First-principles data

optB88-vdW//rev-vdW-DF2 predicts that CHCHCHCHCC* + O* -> CHCCHCHCC* + OH* on Mo (110) (remark: not checked against measurements) has a reaction energy (each species adsorbed separately) of 0.19 eV.

r2SCAN+rVV10//rev-vdW-DF2 predicts that the reaction SiHCl* → SiCl* + H* on Ru(0001) (remark: not checked against measurements) has a reaction energy (each species adsorbed separately) of -0.35 eV.